Computed values

According to PBE0-D3(BJ), gaseous [V(iPr)4]2 (remark: a ground state's spin is unsure) has an energy of the triplet relative to the singlet of 0.0 kJ/mol.
At the r²SCAN level, an extra Al atom in amorphous Y2Si2O7 (charge +1, mean over cells) (remark: not checked against measurements; a learned potential made the glass; a lower path may be missing; charge or spin leaves the guest in some cells; an electronic state is unsure) shows a barrier to diffuse 10 Å from its lowest-energy site of 4.28 eV.
According to r²SCAN, an O atom (bonded to 1 In and 2 Zn; 3.48 Å from the defect) at an O vacancy holding two H (charge 0; as two H on metals; the missing O was bonded to 2 In and 2 Ga; nearest metals Ga at 1.7 Å, Ga at 2.2 Å, In at 2.4 Å, In at 2.4 Å and Zn at 3.6 Å) in amorphous In-Ga-Zn oxide (In:Ga:Zn = 4:2:3) (remark: not checked against measurements; a learned potential made the glass; with the core hole its sign may differ) has an initial-state O 1s core-level binding energy shift relative to the O average in the defect-free film of -0.64 eV and an initial-state O 1s core-level binding energy shift relative to the same atom in the defect-free structure of 0.06 eV.
At the DD-PBE0 on HSE06 geometries level, substitutional Pd (Pd$_\text{Si}$) in Si (charge -1, spin 1/2, about C1 symmetry, nucleus: Si with 4 Si at 2.35 to 2.38 Å, 3.67 Å from the atom with the most spin, mean of 2 alike) (remark: not the lowest state that a search found; the ground state is unsure; rough, as it's sensitive to the k-mesh; the isotropic part lacks core polarization) shows a ²⁹Si a$_{iso}$ of -19.6 MHz and a ²⁹Si anisotropic HFCC A$_{aniso}$ (A∥ = A$_{iso}$ + 2A_aniso) of -2.35 MHz.
At the r²SCAN level, a Zn atom (bonded to 3 O; to 4 O without the defect; 2.25 Å from the defect) at an O vacancy (charge 0; the missing O was bonded to 3 In; nearest metals In at 2.0 Å, Zn at 2.2 Å, In at 2.4 Å, In at 2.5 Å and In at 2.9 Å) in amorphous In-Ga-Zn-O (In:Ga:Zn = 5:1:3) (remark: not checked against measurements; a learned potential made the glass; the structure isn't a minimum in HSE06; it may ionize in a larger cell; with the core hole its sign may differ) shows an initial-state Zn 1s core-level binding energy shift relative to the Zn average in the defect-free film of 0.69 eV and an initial-state Zn 1s core-level binding energy shift relative to the same atom in the defect-free structure of 0.63 eV.
According to rev-vdW-DF2//r2SCAN+rVV10, BuSH adsorbed on bare Cu2O(111) (coverage 0.81 per nm², intact) (remark: not checked against measurements) has an E$_{ad}$ (negative values indicate attraction to the surface) of -1.59 eV.
At the RPBE level, Rh_1 on Ru(10$\bar{1}$0) (remark: the same calculation in r2SCAN+rVV10 missed its lab check on metal adatoms; the program warned about an electronic state; the slab's magnetism may be an artefact) shows an adatom adsorption energy, E$_{ads}$ = E(slab+atom) − E(slab) − E(atom) of -5.014 eV.
At the scalar-relativistic r2SCAN level, an isolated Fe⁰–Kr⁰ atom pair (lowest-energy state found, separate α and β spatial orbitals) shows an expectation value of the total spin-squared operator S² at r = 1.2 Å of 2.01, an expectation value of the total spin-squared operator S² at r = 1.3 Å of 2.01, an expectation value of the total spin-squared operator S² at r = 1.4 Å of 2.01, an expectation value of the total spin-squared operator S² at r = 1.5 Å of 2.01, an expectation value of the total spin-squared operator S² at r = 1.6 Å of 2.02 and an expectation value of the total spin-squared operator S² at r = 1.8 Å of 6.02.